DFT (LDA) gives AgInO2 (space group P4/mmm) a theoretical band gap of 0.00 eV. As measured, AgInO2 (α, delafossite, R-3m) has a band gap of 1.92 eV.